Ag, thin film exposing the (0001) face, approximately 12 Å thick
functional: PBEsol
work function: 4.6 eV

Sr-Ga-Al compound SrGaAl, thin film exposing the (11-20) face, ~11 Å thick, outermost Al replaced by Cd
functional: AM05
work function: 3.3 eV

ZrPtSi2 in Pmc21, (010) surface, 20.8 Å film
functional: r2SCAN
work function: 3.0 eV

Co2Cu in C2/m, (100) surface, 9.0 Å film
functional: LDA
work function: 4.7 eV

NbAs₂ (niobium arsenide) in C2/m, (100) face, 4.1 Å thick
functional: PBE
work function: 5.0 eV

PtPd₂Ni₃Si₃ (platinum palladium nickel silicide) in Amm2, (010) face, 10.5 Å thick
functional: PBEsol
work function: 4.9 eV

Sb2Se3, As substituting for Se (site 2 of 3) in a sheet, 5.56% As
functional: LDA
work function: 5.1 eV

Sc₂In₃AlN₆ (scandium indium aluminum nitride), thin film exposing the (010) face, thickness: approx. 10 Å, indexing: ordered cell, substitution: As for outermost N
functional: LDA
remark: doubtful
work function: 5.0 eV